Calculated properties

B3LYP-D4/C-PCM with no outer waters predicts that aqueous-phase [Cr(C$_{2}$H$_{4}$NO$_{2}$)$_{2}$(H$_{2}$O)$_{2}$]+ (octahedral, quartet, ligand bound by 2 amine N and 2 carboxyl O; ligand, in any protonation state: glycinate) has a O-H bond length of the most positive H of 0.973 Å, a zero-point energy of 506.0 kJ/mol and a coordination number of Cr of 6. B3LYP-D4/C-PCM with no outer waters predicts that the aqueous [Sn(C$_{2}$H$_{3}$N$_{3}$)$_{2}$(H$_{2}$O)$_{3}$]²⁺ ion (roughly square pyramidal, singlet, ligand bound by 2 ring N, protonated at ring N ×2; ligand, in any protonation state: 1,2,4-triazole) has a O-H bond length of the most positive H of 0.972 Å, a zero-point energy of 514.4 kJ/mol and a coordination number of Sn of 5.